Simulation summary

With PBE0-D3(BJ)/SMD//B3LYP-D4 with 12 explicit outer waters, we obtain for the binding of neutral C4H4O4 to [Zr(OH)4(H2O)2] in water yielding [Zr(C4H2O4)(OH)2(H2O)2] and 2 H2O (ligand, in any protonation state: maleate) (remark: not checked against measurements, and ωB97M-V/SMD's mean absolute error on binding constants is 2.5 log units) a log10 of the equilibrium constant at 25 °C of 8.4.
Calculations on the reaction MoCp2* + H* → Mo(Cp)* + CpH* on Mo/N-terminated β-Mo2N(001) with r²SCAN+rVV10//rev-vdW-DF2 (remark: this method puts whole depositions too far uphill; an adsorbate's ring lies on the surface, and has nearly left its metal) yield a reaction energy (each species adsorbed separately) of -0.11 eV.
Calculations on a gain peak (mostly the O-H stretch of hydrogen-bonded OH bonded to Hf and Si) in the infrared difference spectrum (after less before, reacting groups only, field normal to the surface, 20 cm-1 line width) of the step O-H* + (O)2Hf(NEtMe)2* → (O)3Hf(NEtMe)* + HNEtMe (earlier: Hf(NEtMe)4 binds at O-H and loses NEtMe as HNEtMe, then the grafted group loses NEtMe as HNEtMe to another O-H) on amorphous SiO2 with 4.1 OH/nm² (1.5 nm² per periodic cell) with r²SCAN+rVV10 (remark: such values missed their lab check in r2SCAN+rVV10; one small patch, and a learned potential made the glass; the product may have lower forms) yield a harmonic wavenumber of 3571 cm-1.
With harmonic transition-state theory on optB88-vdW//rev-vdW-DF2, we obtain for the reaction SiH2I2* → SiH2I* + I* on Si-terminated C54-TiSi2(111) precovered with 3.9 (Cp) per nm² (1.82 nm² cell) (remark: the same calculation in rev-vdW-DF2 missed its lab check on clean surfaces' barriers; the layer has a lower arrangement that the search missed; the barrier may be far too high, as the top wasn't joined to the reactant; any barrier to entering the layer is left out; no saddle, as the path falls straight to the products) a log10 of the reaction probability per collision from the gas (300 °C, if the layer doesn't block it) of -9.4.
With RPBE on rescaled r²SCAN geometries, we obtain for vacancy-trapped carbon in zirconium [P63/mmc, No. 194] (exposed to CH4 and H2 at 1 bar each, equilibrium vacancy population, compound formation suppressed) (remark: not checked against measurements; a site further from the vacancy may bind it more; beyond the dilute limit, so only a formal value) a log10 of the solubility in C atoms per host atom (800 °C) of -0.2.
With RPBE//rev-vdW-DF2, we obtain for the reaction Cu(cyclo[CH2CH2CHCHCH2CHCHCH])* → Cu* + cyclo[CH2CH2CHCHCH2CHCHCH]* on Al/Cu-terminated η2-CuAl(001) (axes b < c < a) (remark: this method puts whole depositions too far uphill) a reaction energy (each species adsorbed separately) of 0.15 eV.
With DFT-PBEsol, we obtain for the band of the antisymmetric C-H stretch of CH2 bonded to C and three Ru (one mode per cell) at the reacting site before the step ZnEt* → Zn* + Et* (earlier: ZnEt2 dissociates at its bond to Et) on bare Ru(0001) surface (1.0 nm² per periodic cell) (remark: not checked against measurements) an infrared intensity (per cell, field normal to the surface) of 0.1 km/mol.
With DFT-r2SCAN, we obtain for the (N(i)–Si(Al)) defect complex in 2H-aluminum nitride (charge +1, Cs symmetry, atom: the defect's N, with 1 N, 1 Si and 3 Al as neighbours) an on-site force constant (stiffest axis, with all other atoms held) of 61.4 eV/Å², an on-site force constant (middle axis, with all other atoms held) of 20.4 eV/Å² and an on-site force constant (softest axis, with all other atoms held) of 5.02 eV/Å².
With LAK on r²SCAN geometries, we obtain for an O atom (bonded to 3 In and 1 Zn; 2.80 Å from the defect) at an O vacancy (charge +2; the missing O was bonded to 2 In and 1 Ga; nearest metals Ga at 2.2 Å, In at 2.3 Å, In at 2.4 Å, Zn at 3.0 Å and In at 3.0 Å) in amorphous multicomponent oxide with In, Ga and Zn cations in a mole ratio of 4:1:1 (remark: such values missed their lab check; a learned potential made the glass; includes a lasting rearrangement of the glass) a quadrupole coupling C_Q of ¹⁷O of -2.71 MHz.
Calculations on the aqueous reaction HF + HfF3(NH2) → NH3 + HfF4 (undissociated molecules at 1 mol/L in pure water, no explicit solvent) with ωB97M-V/SMD//B3LYP-D4 (remark: checked against only a few measurements; the continuum hydrates HF too weakly) yield a Gibbs energy of reaction at 25 °C of -113.7 kJ/mol and an electronic energy of reaction of -117.7 kJ/mol.
With DFT-HSE06, we obtain for the (V(La)–Hf(La)) defect complex in hexagonal lanthanum oxide (charge -3, spin 1/2, about C1 symmetry, nucleus: La with 7 O at 2.32 to 2.76 Å, 3.86 Å from the atom with the most spin) (remark: not fully relaxed; probably depends on the cell's size; the isotropic part lacks core polarization) an isotropic ¹³⁹La hyperfine coupling a of 21.2 MHz and an axial ¹³⁹La hyperfine coupling b (A∥ = a + 2b) of -0.39 MHz.
Calculations on the reaction H2O(g) → OH* + H* (dissociative adsorption; OH goes to the Sn atom and H to the Ge atom) at neighbouring atoms of two dimers in one row (bare Ge and bare Sn) on clean Ge(001)-(2×1) (in-plane supercell area 2.56 nm²) with transition-state theory on HSE06-D3(BJ)//r²SCAN+rVV10 (remark: r2SCAN+rVV10 missed its lab check on barriers) yield a log10 of the rate of crossing the barrier in s⁻¹ (from the gas at 1 Torr, per free site, 300 °C) of -1.4, a log10 of the rate of crossing the barrier in s⁻¹ (from the gas at 1 Torr, per free site, 400 °C) of -0.9, a log10 of the rate of crossing the barrier in s⁻¹ (from the gas at 1 Torr, per free site, 500 °C) of -0.5, a log10 of the rate constant of crossing the barrier in s⁻¹ (from the adsorbed state, 300 °C) of 3.8, a log10 of the rate constant of crossing the barrier in s⁻¹ (from the adsorbed state, 400 °C) of 5.0 and a log10 of the rate constant of crossing the barrier in s⁻¹ (from the adsorbed state, 500 °C) of 5.9.
With ωB97M-V//ωB97X-D3(BJ), we obtain for the reactant complex of the gas-phase protolysis MoCp2Cl2 + HCOOH → Mo(HCOO)CpCl2 + CpH (calculated as a singlet) (remark: not checked against measurements) an enthalpy at 298 K relative to the separated reactants of -55.0 kJ/mol.
With DD-r²SCAN, we obtain for the (F(i)–Li(Ga)) defect complex in hexagonal gallium nitride (net spin moment: 0 μB for charge -1, 1 μB for charge -2) a transition level above valence band (-1/-2) of 2.12 eV and a transition level below conduction band (-1/-2) of 1.57 eV.
Calculations on an Ir(Si) center in zinc-blende SiGe [F-43m, No. 216] (an ordered alloy, charge 0, spin 1/2, about C3v symmetry, nucleus: Ge with 1 Ir at 2.39 Å and 3 Si at 2.39 Å, 2.39 Å from the atom with the most spin) with PBEsol on HSE06 geometries yield a net spin on the atom (in its Voronoi cell) of 0.104 electrons.
With DD-PBE0 on HSE06 geometries, we obtain for Cl on O's site next to La on Zr's site in monoclinic ZrO2 [P21/c] (charge -1, spin 1/2, on the O site with 3 Zr at a mean 2.09 Å, about C1 symmetry, nucleus: O with 4 Zr at 2.11 to 2.38 Å, 2.13 Å from the atom with the most spin) (remark: the sign means little, as η is near 1) a quadrupole coupling eQVzz/h of ¹⁷O of 0.49 MHz.